Calculated properties

clean Ru(0001), reaction Ru(PhEt)(Et-chd) → Ru(PhEt)* + Et-chd* (Ru(PhEt)(Et-chd) = (1-ethyl-1,4-cyclohexadiene)(ethylbenzene)ruthenium), 1.01 nm² supercell | RPBE//r2SCAN+rVV10 (remark: not checked against measurements) | reaction energy with the products still adsorbed, referenced to the separated reactants: -0.87 eV
the reaction Mo(PhEt)2* → Mo(PhEt)* + PhEt* on Mo(110), PhEt: ethylbenzene | rev-vdW-DF2 (remark: this method puts whole depositions too far uphill) | ΔE_rxn (species adsorbed separately): -3.34 eV